Calculated properties

ScPd4As2 [P42/mnm]
functional: r2SCAN+SOC
electronic density of states near the Fermi level (within about 0.4 eV): 0.555 states/eV per atom

zirconium niobium carbide Zr2Nb2C3 [R3m], neutral niobium vacancy (V_Nb) (3-fold site), 28-atom cell
functional: DFT-r2SCAN
electronic density of states near the Fermi level (within about 0.4 eV): 0.405 states/eV per atom

AlB2-type B2Y [P6/mmm], phosphorus replacing boron (P_B), 1 in 16
functional: DFT-r2SCAN
electronic density of states near the Fermi level (within about 0.4 eV): 0.275 states/eV per atom

Pd-Au-Zn compound Pd7Au3Zn2 [Fmmm], gallium replacing zinc (Ga_Zn), 1 in 6
functional: DFT-r2SCAN
electronic density of states near the Fermi level (within about 0.4 eV): 0.642 states/eV per atom

La4PAsSb2 [P2/m], Te substituting for Sb (site 2 of 2), 1 in 8
functional: BEEF-vdW
electronic density of states near the Fermi level (within about 0.4 eV): 0.186 states/eV per atom

Nb7C3N4 [P-6m2]
functional: DFT-PBEsol
electronic density of states near the Fermi level (within about 0.4 eV): 0.452 states/eV per atom

La2Ir2Pt2P3 [I-4m2], neutral Pt vacancy, 36-atom cell
functional: DFT-r2SCAN
electronic density of states near the Fermi level (within about 0.4 eV): 0.355 states/eV per atom

C3Ga2N3V8 [P-3m1], tantalum replacing vanadium (Ta_V) (next to 3 N), 12.5% Ta
functional: DFT-HSE06
electronic density of states near the Fermi level (within about 0.4 eV): 0.353 states/eV per atom

V7SiAl4C4 [P-3m1], middle pair
functional: DFT-r2SCAN
electronic density of states near the Fermi level (within about 0.4 eV): 0.558 states/eV per atom
defect pairing energy (negative when pairing is favourable): 0.522 eV

La2Pt3AgGe4 [C222]
functional: DFT-r2SCAN
electronic density of states near the Fermi level (within about 0.4 eV): 0.431 states/eV per atom

Mo-Cu-Al compound MoCuAl10 [P-1], neutral aluminum vacancy (V_Al) (next to 9 Al and 3 Cu), 36-atom cell
functional: DFT (LDA)
electronic density of states near the Fermi level (within about 0.4 eV): 0.480 states/eV per atom

Zr-Zn-Al compound Zr2Zn3Al3 [Pmmm], hafnium replacing zirconium (Hf_Zr), 1 in 8
functional: DFT-PBEsol
electronic density of states near the Fermi level (within about 0.4 eV): 0.288 states/eV per atom